Calculations on NaCu2Ga8 (I4/mmm) with r2SCAN, from the Fermi surface yield an average plasma frequency of 6.08 eV.